Calculated properties

When Zr6Ni7Sn6 [C222] (temperature: 1200) is calculated with PET-OMat, by classical dynamics at 300 K, the coefficient of linear thermal expansion (CLTE) at 300 K from MD simulations using a universal machine-learning potential is 11.1 10⁻⁶/K.

We ran PET-OMat, by classical dynamics at 300 K on Li4Hg29Mn2Se32 [Cmm2] (temperature: 1200) and found that its coefficient of linear thermal expansion (CLTE) at 300 K from MD simulations using a universal machine-learning potential is 12.0 10⁻⁶/K.

We ran PET-MAD, by classical dynamics at 300 K on MgHfZr2N4 [P4/mmm] (temperature: 1600) and found that its coefficient of linear thermal expansion (CLTE) at 300 K from MD simulations using a universal machine-learning potential is 9.4 10⁻⁶/K.